Simulation summary

## triclinic La2 Rh1 Se6 Zn1 (space group No. 1)
r2SCAN+rVV10 results
volume: 24 Å³/atom

## Ti3W (space group P21/m)
r2SCAN results
volume: 17 Å³/atom

## orthorhombic Nd1 Te3 Ti1 (space group No. 62)
r2SCAN+rVV10 results
density: 6.60 g/cm³
energy above competing phases: 80 meV/atom
states at Fermi level: 0.25 per eV per atom

## hexagonal Cd1 Fe4 O12 V2 (space group No. 194)
r2SCAN+U results
bulk modulus: 146 GPa

## BaCdSe2 (space group Pnma)
r2SCAN+rVV10 results
formation energy: -1.6 eV/atom

## orthorhombic dicobalt silicate (space group No. 70)
HSE06 results
calculated least direct gap: 4.23 eV

## rhombohedral scandium sesquitelluride (space group No. 167), nonmagnetic calculation
r2SCAN+rVV10 results
formation energy: -1.4 eV/atom

## rhombohedral B4 Be23 Fe4 (space group No. 166)
r2SCAN results
remark: the magnetic order is undecided
largest atomic moment: 1.43 μB
magnetisation: 0.11 T
size of the spin polarisation at Fermi level: 2 %
lead of parallel spins over the best other order: 0.2 meV per magnetic atom

## SrSnC (space group Immm)
r2SCAN results
net magnetic moment: 0.0 μB/atom

## HfTaMoSe6 (space group Pm)
r2SCAN+rVV10 results
volume: 23 Å³/atom

## monoclinic Bi2 Nb1 Sb1 (space group No. 12)
r2SCAN+rVV10 results
volume: 27 Å³/atom

## orthorhombic Ag1 Ca1 Co1 F6 (space group No. 29)
r2SCAN+U results
volume: 13 Å³/atom

## r-boron monosulfide (space group No. 166)
diffusion Monte Carlo on cohesion (with LDA's fixed nodes, against r2SCAN+rVV10) results
correction by diffusion Monte Carlo to the cohesive energy: -0.18 eV per atom

## Hf2Te5 (space group P-3m1)
r2SCAN+rVV10 results
formation energy: -0.8 eV/atom

## Mo2S5 (space group R-3m)
r2SCAN+rVV10 results
density: 4.49 g/cm³
energy above competing phases: 290 meV/atom
cohesive energy: 4.47 eV/atom
states at Fermi level: 0.32 per eV per atom

## trigonal Ni16 P4 Se14 Y3 (space group No. 147), nonmagnetic calculation
r2SCAN+rVV10 results
formation energy: -0.7 eV/atom